Calculated properties

crystal & case & theory & remark & result \\
\hline
amorphous SiO2 with 4.1 F per nm² & reaction RuO4 → RuO4 (which only trades O with the surface, and is left with no bond to it), 1.45 nm² cell, gas at 10 Pa & transition-state theory on HSE06-D3(BJ)//r2SCAN+rVV10 & r2SCAN+rVV10 missed its lab check on sticking probabilities; a product has no bond to the surface, and might desorb; one patch of a glass that a learned potential made; other bonds change too; the slab has a lower form; with estimated vibrations & log10 of the net rate per site in s⁻¹ at 150 °C, ignoring competing reactions -25.4; log10 of the net rate per site in s⁻¹ at 250 °C, ignoring competing reactions -20.5; log10 of the net rate per site in s⁻¹ at 350 °C, ignoring competing reactions -17.2; log10 of the net rate per site in s⁻¹ at 450 °C, ignoring competing reactions -14.8 \\
amorphous Si3N4, surface groups: 4.3 NH2/nm² + 4.3 NH/nm² & reaction [C2H3O2]* + Hf(NO3)4 → NO3* + [C2H3O2]Hf(NO3)3 at a full inhibitor layer of acetic acid (bound by AcOH + NH2* → C2H3O2* + NH3; 4.3 per nm²), less one molecule per cell,, in-plane cell area 1.16 nm², pressure of the gas 10 Pa & transition-state theory on ωB97M-V//r2SCAN+rVV10 & not checked against measurements; from a constrained structure, not a true saddle; its edge-sharing tetrahedra may be unusually reactive; one patch of a glass that a learned potential made; the slab has a lower form; with estimated vibrations & log10 of the net rate per site in s⁻¹ at 150 °C, ignoring competing reactions -15.0; log10 of the net rate per site in s⁻¹ at 250 °C, ignoring competing reactions -10.7; log10 of the net rate per site in s⁻¹ at 350 °C, ignoring competing reactions -9.5 \\